First-principles data

binary-encounter-Bethe (BEB) theory on Hartree-Fock orbitals with an ωB97M-V threshold gives gaseous MoO(Me-amd)2 (name: bis(N,N'-dimethylacetamidinato)oxomolybdenum) (remark: not checked against measurements; Hartree-Fock's electronic state may differ from DFT's) a total ionization cross section at an incident electron energy of 8 eV of 0.625 Å², a total ionization cross section at an incident electron energy of 10 eV of 1.46 Å², a total ionization cross section at an incident electron energy of 12 eV of 2.54 Å², a total ionization cross section at an incident electron energy of 15 eV of 5.17 Å², a total ionization cross section at an incident electron energy of 20 eV of 11.7 Å² and a total ionization cross section at an incident electron energy of 30 eV of 22.2 Å².
binary-encounter-Bethe (BEB) theory on Hartree-Fock orbitals with an ωB97M-V threshold predicts that gaseous Fe(CO)3(N2) (name: tricarbonyl(dinitrogen)iron) (remark: not checked against measurements; Hartree-Fock's electronic state may differ from DFT's) has a total ionization cross section at an incident electron energy of 8 eV of 0.0866 Å², a total ionization cross section at an incident electron energy of 10 eV of 0.458 Å², a total ionization cross section at an incident electron energy of 12 eV of 0.826 Å², a total ionization cross section at an incident electron energy of 15 eV of 1.37 Å², a total ionization cross section at an incident electron energy of 20 eV of 2.88 Å² and a total ionization cross section at an incident electron energy of 30 eV of 6.76 Å².
binary-encounter-Bethe (BEB) theory on Hartree-Fock orbitals with an ωB97M-V threshold predicts that gaseous Hf(MeCp)(NMe2) (name: (dimethylamido)(methylcyclopentadienyl)hafnium) (remark: not checked against measurements; Hartree-Fock's electronic state may differ from DFT's; a ground state's spin is unsure; spin-contaminated) has a total ionization cross section at an incident electron energy of 8 eV of 1.09 Å², a total ionization cross section at an incident electron energy of 10 eV of 2.58 Å², a total ionization cross section at an incident electron energy of 12 eV of 4.36 Å², a total ionization cross section at an incident electron energy of 15 eV of 7.01 Å², a total ionization cross section at an incident electron energy of 20 eV of 12.4 Å² and a total ionization cross section at an incident electron energy of 30 eV of 20.1 Å².
binary-encounter-Bethe (BEB) theory on Hartree-Fock orbitals with an ωB97M-V threshold gives gaseous LaMe2 (name: dimethyllanthanum) (remark: not checked against measurements; Hartree-Fock's electronic state may differ from DFT's) a total ionization cross section at an incident electron energy of 8 eV of 1.72 Å², a total ionization cross section at an incident electron energy of 10 eV of 2.84 Å², a total ionization cross section at an incident electron energy of 12 eV of 4.12 Å², a total ionization cross section at an incident electron energy of 15 eV of 5.88 Å², a total ionization cross section at an incident electron energy of 20 eV of 8.62 Å² and a total ionization cross section at an incident electron energy of 30 eV of 11.6 Å².